Computed values

[r2SCAN+rVV10] HfO2 (polar orthorhombic Pca2₁) doped with Mg on 3.12% of the cation sublattice and charge-balanced by vacancies on 1.56% of O sites, film orientation (111), biaxial strain -1%, one Hf31MgO63 SQS, switching path: uniform, via Pbcm, oxygen through the cation planes: mean displacement of the anion sublattice relative to the cation sublattice = 0.680 angstrom, effective charge of an anion over its travel = -2.02 e
[r2SCAN+rVV10] polar orthorhombic Hf0.5Zr0.5O2 whose cation sites are 6.25% Y and 6.25% Sc, with 3.12% of the O sites vacant to compensate, stress-free, one Hf14Zr14Y2Sc2O62 SQS, homogeneous ferroelectric reversal along the tetragonal-mediated path (remark: the polar phase is strongly distorted): mean displacement of the anion sublattice relative to the cation sublattice = 0.395 angstrom, effective charge of an anion over its travel = -1.99 e
[r2SCAN+rVV10] ZrO2 (polar orthorhombic Pca2₁) doped with Sr on 3.12% of the cation sublattice and charge-balanced by vacancies on 1.56% of O sites, film orientation (001), biaxial strain -3%, one Zr31SrO63 SQS, switching path: uniform, via Pbcm, oxygen through the cation planes: mean displacement of the anion sublattice relative to the cation sublattice = 0.664 angstrom, effective charge of an anion over its travel = -1.93 e
[r2SCAN+rVV10] polar orthorhombic (Pca21) Hf0.5Zr0.5O2, (001) film at -2% biaxial strain, one quasi-random Hf16Zr16O64 cell, uniform polarization reversal with the polar and spacer layers swapping roles: mean displacement of the anion sublattice relative to the cation sublattice = 0.606 angstrom, effective charge of an anion over its travel = -2.03 e